Simulation summary

DFT (PBEsol) predicts that Co2 Fe1 Ti2 (Immm) (+2% axial strain in the [001] direction) has a length of lattice vector a of 3.827 angstrom, a cell length b of 4.687 angstrom, a unit-cell parameter c of 7.163 angstrom, a mass density of 6.964 g/cm^3, an average distance from each atom to its closest neighbor of 2.327 angstrom and a minimum first-shell coordination distance d_min of Fe of 2.278 angstrom. MACE-MPA-0 (machine-learned potential) predicts that C5 Si3 W2 (Imm2) has a lowest zone-centre optic mode frequency (negative when imaginary) of 79.71 cm^-1. DFT-LDA gives PbCd2ZnSe4 (P1) (P1 order with 58% unlike pairs) an average electron effective mass of 0.31 m_e. HSE06 hybrid DFT gives Al3 Ga2 P5 (Cm) (+1.5% axial strain in the [100] direction) a photon energy at which the absorption coefficient reaches 10 μm⁻¹ of 3.784 eV, an optical reflectance for 589 nm light of 25.09 %, a 589 nm refractive index of 3.007, an extinction coefficient at 589 nm of 0.000, a 193 nm refractive index of 2.227 and an extinction coefficient at 193 nm of 3.101. HSE06 hybrid DFT predicts that wurtzite-stannite copper zinc silicon selenide ((010) in-plane biaxial strain of -1%) has an atomic volume of 21 Å^3/atom. HSE06 hybrid DFT gives Cu2 Ge1 Te4 Zn1 (I4̄) (+1.5% axial strain in the [001] direction) a computed band gap of 0.5 eV. DFT (PBEsol) gives Pd4Cu3Ga (Cmmm) (Cmmm order with 42% unlike pairs) a ΔHf of -0.3 eV per atom. r2SCAN meta-GGA gives Pt3 Ru1 Si4 Y2 (P4̄m2) an average DOS within approximately ±0.2 eV of the Fermi level of 0.285 states/eV per atom, a VRH shear modulus G of 78.55 GPa, an E_VRH of 204.9 GPa, an elastic stiffness constant C11 of 279.6 GPa, an elastic stiffness constant C12 of 112.3 GPa and an elastic stiffness constant C13 of 131.7 GPa.